First-principles data

Ti3W2SbAs9 (space group C2/m), (001) surface, slab: large / the study of adsorption in BEEF-vdW (on RPBE's structures) / Bayesian error estimate σ for the adsorption energy of hydrogen (BEEF-vdW) 0.13 eV / BEEF-vdW ensemble spread in ΔE$_{ads}$(CO) 0.13 eV / Bayesian error estimate (BEEF-vdW) for the difference in hydrogen and CO adsorption energies 0.12 eV
orthorhombic ZnTa$_5$(100) slab (space group #65) / r2SCAN meta-GGA / specific surface energy 2.53 J/m²
hexagonal BaK$_2$ (space group #194) / r²SCAN+rVV10 / average volume per atom 71.4 A^3/atom
tetragonal Be$_2$Ir$_2$Ca (space group #139) / r2SCAN meta-GGA / average volume per atom 15.1 A^3/atom
tetragonal Mn$_2$ZnCdTe$_4$ (space group #111) / HSE06 hybrid DFT / theoretical smallest valence-to-conduction band separation at the same k-point 2.52 eV / theoretical E$_g$ (with SOC) 2.34 eV
hexagonal Al$_2$Fe$_7$Si$_4$ (space group #191), neutral missing Fe atom / r2SCAN meta-GGA / total magnetic moment difference (cell with one vacancy minus perfect cell) -4.87 Bohr magnetons
Cu3Sc2AlO6 (space group P6322) / r2SCAN meta-GGA / average volume per atom 11.7 A^3/atom
rhombohedral SnGaS$_3$Cl(0001) slab (space group #148) / r²SCAN+rVV10 / semilocal ionisation potential IP = E$_{vac}$ − E$_V$ 8.05 eV / depth of the conduction band minimum below the vacuum level in semilocal DFT 5.97 eV
orthorhombic BiCdAgNd$_5$ (space group #69) / DFT (PBEsol) / formation energy -0.38 eV per atom
TlScHf2N2 (space group P63/mmc), (0001) surface / DFT-LDA / specific surface energy 1.99 J/m²
hexagonal In$_2$Hf$_2$N (space group #187) / r2SCAN meta-GGA / calculated density 10.64 g cm⁻³ / energy relative to competing phases 40 meV per atom / density of states at the Fermi energy 0.34 per eV per atom
tetragonal Zr$_8$Si$_9$Te$_8$ (space group #115) / r²SCAN+rVV10 / calculated density 5.68 g cm⁻³ / atomization energy per atom 5.22 eV per atom / density of states at the Fermi energy 0.313 per eV per atom